Calculated properties

r2SCAN+rVV10 with HSE06 band edges predicts that Pt(100) on top of MgSe2(100) (remark: this method failed a lab check: a barrier's change between two metals on one substrate) has an electron barrier of 1.96 eV and a hole barrier of 0.704 eV.
r2SCAN+rVV10 with HSE06 band edges predicts that Fm-3m Ca(111) on Fd-3m Ge(111) (remark: this method failed a lab check: a barrier's change between two metals on one substrate) has an electron barrier of 0.319 eV and a hole barrier of 0.352 eV.